compound & symmetry & system & observed & functional & remark & result \\
\hline
monoclinic Hg$_{3}$Zn$_{5}$S$_{4}$Te$_{4}$ & Pm, No. 6 & Sb$_\text{Te}$ defect (site 4 of 4), 1 of 8 replaced & - & GGA-PBEsol & - & ΔE$_{sub}$ 1.25 eV \\
BaZn2O3 & Immm & In substituting for Zn, 5.56% In & - & HSE & - & calculated largest E$_{g}$ near the Fermi energy 2.797 eV; calculated energy gap between occupied and unoccupied states 0.000 eV \\
La4AlIn3O4 & I4mm & - & - & MACE-MPA-0 (machine-learned potential) & - & V/N 23.4 Å³/atom \\
monoclinic Ti$_{7}$Mn$_{2}$ & C2/m, No. 12 & - & - & r²SCAN & - & formation energy from the elements -0.07 eV atom⁻¹ \\
trigonal Nb$_{2}$WMoSe$_{8}$ & P3m1, No. 156 & Bi$_\text{Nb}$ defect (site 1 of 2), 1 of 8 replaced & - & r2SCAN+rVV10 & - & density of states within about 0.4 eV of the Fermi energy 0.308 states/eV per atom \\
orthorhombic GaAl$_{2}$As$_{2}$Sb & Imm2, No. 44 & V$_\text{As}^{0}$ defect, 30-site supercell, all Δμ = 0 relative to the elemental phases & - & LDA & doubtful: it includes the strain energy of another functional's geometry & E$_{f}$ 3.94 eV \\
(11$\bar{2}$0) hexagonal CaAlAsO surface & P6$_{3}$mc, No. 186 & thickness t = 7.8 Å & - & HSE & - & E$_{surf}$ 0.82 J/m^2 \\
monoclinic Pb$_{4}$SnSTe$_{4}$ & C2/m, No. 12 & Sn$_\text{i}^{0}$ defect, 30-site supercell, all Δμ = 0 relative to the elemental phases & - & PET-OMat-S (machine-learned potential) & - & E$_{f}$ 1.71 eV \\
orthorhombic RhPt$_{2}$B & Pmmn, No. 59 & - & - & SevenNet-l3i5 (machine-learned potential) & - & V/N 13.6 Å³/atom \\
(0 0 1) wolframite-type gallium niobate surface & - & thickness t = 4.9 Å & - & HISS+SOC & - & conduction band minimum below the vacuum level 3.73 eV \\
orthorhombic BaPtNiAl$_{5}$ & Imm2, No. 44 & - & - & r²SCAN & - & density of states within about 0.2 eV of the Fermi energy 0.298 states/eV per atom \\
(1 0 0) tetragonal LaAg$_{2}$Al$_{2}$ surface & I4/mmm, No. 139 & thickness t = 9.0 Å & - & r2SCAN+D4 & - & calculated electronic band gap 0.00 eV \\
(11$\bar{2}$0) trigonal BaInTeO$_{6}$ surface & P312, No. 149 & thickness t = 10.9 Å & - & MS0 & doubtful: it includes the strain energy of another functional's geometry & E$_{surf}$ 0.95 J/m^2 \\
rhombohedral BaNi$_{4}$O$_{8}$ & R$\bar{3}$m, No. 166 & - & - & optB88-vdW & - & density of states within about 0.4 eV of the Fermi energy 0.653 states/eV per atom; spin polarization ratio near the Fermi energy 56.91 %; maximum spin magnetic moment on a single atom 0.679 Bohr magnetons \\
(1 1 0) cubic ScRhCoIn surface & F$\bar{4}$3m, No. 216 & thickness t = 11.0 Å & - & MVS & - & work function 4.15 eV \\
W4Ni3 & Cm & (010) surface, 6.6 Å film & - & r2SCAN+rVV10 & - & calculated electronic band gap 0.00 eV \\
RuBiPb & Fdd2 & - & - & PET-MAD-S 1.6 (machine-learned potential) & - & V/N 24.1 Å³/atom \\
hexagonal Hf$_{3}$Ir$_{2}$RhAl$_{3}$ & P$\bar{6}$2m, No. 189 & - & - & HISS & - & density of states within about 0.2 eV of the Fermi energy 0.353 states/eV per atom \\
C40 CrSi2 & P6222 & (0001) surface, 12.6 Å film & CrSi2 (P6222): work function = 3.78 eV & r²SCAN & - & work function 4.15 eV \\
(1 0 0) triclinic copper(II) tantalate surface & P$\bar{1}$, No. 2 & thickness t = 10.9 Å & - & r²SCAN & not the ground state & net spin moment 0.11 μ_B/atom \\
orthorhombic HfTa$_{2}$Co$_{4}$Ge$_{2}$Si$_{2}$ & Immm, No. 71 & - & - & r2SCAN+rVV10 & doubtful: it includes the strain energy of another functional's geometry & mixing energy relative to Ta$_{3}$Co$_{4}$Ge$_{2}$Si$_{2}$ and Hf$_{3}$Co$_{4}$Ge$_{2}$Si$_{2}$ in the Immm structure -23.51 meV/atom \\
TiNb2Si6 & C222 & (001) surface, 6.6 Å film & - & GGA-PBEsol & - & E$_{surf}$ 2.47 J/m^2 \\
TaW2MoS8 & Cm & P substituting for S (site 1 of 8), 1 in 32 & - & MACE-MPA-0 (machine-learned potential) & doubtful: it includes the strain energy of another functional's geometry & ΔE$_{sub}$ 1.44 eV \\
hexagonal TiRh$_{3}$ & P6$_{3}$/mmc, No. 194 & - & - & HSE & doubtful: it includes the strain energy of another functional's geometry & formation energy from the elements -0.77 eV atom⁻¹ \\